1. Ca3Y3AgS8 (R-3m), Va(Y)^{0}, 30-atom host supercell, chemical potentials taken from the elemental phases: PET-OMat-S (machine-learned potential) formation energy 5.51 eV
2. KTlCdSnTe4 (I222), (010) surface, 12.6 Å thick film: HSE06 ionization potential 6.01 eV